Simulation summary

Co2Si3 (space group P-4c2); DFT-LDA; enthalpy of formation: -0.46 eV atom⁻¹
HfSrSiO$_5$ (space group C2/c); r2SCAN meta-GGA; ρ: 5.81 g/cm3; energy relative to competing phases: 8 meV/atom; cohesive energy E$_c$: 6.84 eV atom⁻¹
KAsN$_3$ (space group P-42m); r2SCAN+rVV10; net spin moment: 0.00 μB/atom
Mn$_2$BaTe$_3$ (space group Cmcm); r2SCAN meta-GGA; ρ: 5.65 g/cm3; cohesive energy E$_c$: 3.62 eV atom⁻¹
AgBiI4 (space group P2/m); HSE06+D3; enthalpy of formation: -0.40 eV atom⁻¹
BeNi$_2$Mg (space group P4/mmm); r2SCAN meta-GGA; bulk elastic modulus: 134 GPa
rhombohedral Ba2AsBr (space group R-3m, #166); r2SCAN+rVV10; ρ: 4.69 g/cm3; energy relative to competing phases: -45 meV/atom; cohesive energy E$_c$: 4.14 eV atom⁻¹
Ir$_6$Mn$_6$Tc (space group I4/mmm); r2SCAN meta-GGA; net spin moment: 0.00 μB/atom